First-principles data

| Formula | Symmetry | System | Functional | Result |
|---|---|---|---|---|
| VC (vanadium(IV) carbide) | Fm-3m | on the lattice of TaC | PW91 | electronic density of states near the Fermi level (within about 0.2 eV) 0.782 states/eV per atom; mean Fermi velocity ⟨v_F⟩ 3.624 10⁵ m/s; largest on-site spin moment 0.000 Bohr magnetons |
| Pb2ZrNbO6 | Fm-3m | +1.5% shear strain between [110] and [001] | AM05 | electronic density of states near the Fermi level (within about 0.2 eV) 0.361 states/eV per atom |